Computed values

With GW (G₀W₀@r²SCAN), we obtain for Cr₂MnO₈ in P3̄ a computed min. direct gap of 2.88 eV, a computed band gap including spin-orbit coupling of 2.78 eV, a separation of the spin-resolved valence band edges E_v↑ and E_v↓ of 0.17 eV, a separation of the spin-resolved conduction band edges E_c↑ and E_c↓ of 0.08 eV, a Z(VBM) of 0.67 and a quasiparticle weight at the conduction band minimum of 0.68.
Calculations on SnGeO₃ in R3̄ with r²SCAN+rVV10 shifted to the HSE06 gap yield an index of refraction at 589 nm for light polarized perpendicular to the c-axis of 2.20 and a refractive index n in the crystallographic c direction at λ = 589 nm of 2.10.
Calculations on SnTi₅ in P6̄2m with r2SCAN meta-GGA yield a g(E_F) of 1.00 per eV per atom.
Calculations on C₈H₁₈Cl₂N₆O₄Pt in P1̄ with r²SCAN+rVV10 shifted to the HSE06 gap yield a direct optical absorption onset E_onset at 1 μm⁻¹ of 5.06 eV, a computed absorption onset energy minus bandgap of 0.50 eV, a direct optical absorption onset E_onset at 10 μm⁻¹ of 5.16 eV, a direct contribution to the absorption coefficient at 589 nm of 0.00 per μm and a photovoltaic efficiency limit of a 0.5 μm film from direct optical transitions of 0.0 %.
With r2SCAN meta-GGA, we obtain for Pt₃PdV₁₂ in Pmmm a V 3d electron count per atom (filled states) of 3.9, a centroid of the occupied V 3d PDOS (E_F = 0) of -1.81 eV, a Pd 4d electron count per atom (filled states) of 9.1, a centroid of the occupied Pd 4d PDOS (E_F = 0) of -4.50 eV, a Pt 5d electron count per atom (filled states) of 8.7 and a centroid of the occupied Pt 5d PDOS (E_F = 0) of -4.88 eV.
With r2SCAN meta-GGA, we obtain for GaInMg₂Sr in I4mm a shortest In–Ga bond length of 2.67 Å, a shortest Mg–Ga bond length of 2.79 Å and a shortest Sr–Ga bond length of 3.53 Å.
Calculations on Ga₈Ni₄Sr in I4/mmm with r2SCAN meta-GGA yield a ħω_p of 4.14 eV, an rms band velocity at the Fermi level of 5.52 ×10⁵ m/s, a ρ_0λ product of 17.4 ×10⁻¹⁶ Ω m², a smallest principal plasma frequency of 3.36 eV, an ω_p,max of 4.48 eV and a best-axis ρλ of 15.3 ×10⁻¹⁶ Ω m².
Calculations on Pd₉NbY₂ in P4/mmm with r2SCAN meta-GGA yield an E_form of -0.7 eV atom⁻¹.